1. LaBO3 (Pnma), neutral O vacancy, O-rich: r²SCAN E_f 6.38 eV
2. WSeS (P-3m1), neutral W vacancy, W-rich: r2SCAN+rVV10 E_f 5.87 eV
3. InZn3AgS5 (P1), neutral sulfur vacancy defect, S-rich: r²SCAN E_f 2.51 eV
4. LiInS2 (Pna21), neutral S vacancy, S-rich: r2SCAN+rVV10 E_f 2.45 eV
5. In6S7 (P21/m), neutral indium vacancy defect, In-rich: r2SCAN+rVV10 E_f 0.44 eV
6. LaAuBi2 (P4/nmm), neutral Bi vacancy, Bi-rich: r²SCAN E_f 0.58 eV
7. cubic CaSiO3 perovskite, neutral silicon vacancy defect, Si-rich: r²SCAN E_f 12.60 eV
8. thiogallate-type Al2CdSe4, neutral aluminum vacancy defect, Al-rich: r²SCAN E_f 4.64 eV
9. BaZn2O3 (Cmc21), neutral O vacancy, O-rich: r²SCAN E_f 4.22 eV
10. ZrSiO4 (I41/amd), neutral oxygen vacancy defect, O-rich: r²SCAN E_f 6.08 eV
11. BiInBa (P3m1), neutral indium vacancy defect, In-rich: r2SCAN+rVV10 E_f 0.34 eV
12. AlAgGeSe4 (I-4), neutral silver vacancy defect, Ag-rich: r²SCAN E_f 1.21 eV
13. InZnAsTe (Pmm2), neutral zinc vacancy defect, Zn-rich: r2SCAN+rVV10 E_f 2.53 eV
14. SiPN3 (Cc), neutral silicon vacancy defect, Si-rich: r2SCAN+rVV10 E_f 9.21 eV
15. InBiSeS2 (P21/m), neutral indium vacancy defect, In-rich: r²SCAN E_f 3.81 eV
16. SnGeS3 (P21/c), neutral S vacancy, S-rich: HSE06+D3 E_f 1.34 eV
17. In2IrO6 (P321), neutral O vacancy, O-rich: r²SCAN E_f 2.64 eV
18. CdTiB2O6 (R-3), neutral oxygen vacancy defect, O-rich: HSE06 E_f 5.93 eV
19. Ti4BaO6 (P4/mmm), neutral oxygen vacancy defect, O-rich: r²SCAN E_f 5.69 eV
20. ZnCa2N2 (I4/mmm), neutral nitrogen vacancy defect, N-rich: r²SCAN E_f 1.97 eV
21. Cd3PdBa3 (Imm2), neutral cadmium vacancy defect, Cd-rich: r²SCAN E_f 0.85 eV
22. FeCoNi3 (Cmcm), neutral Ni vacancy, Ni-rich: r²SCAN E_f 1.74 eV
23. ZnCu2SiTe2S2 (C2), neutral copper vacancy defect, Cu-rich: r²SCAN E_f -0.03 eV
24. Gd3BiO3 (C2/m), neutral O vacancy, O-rich: r²SCAN E_f 6.55 eV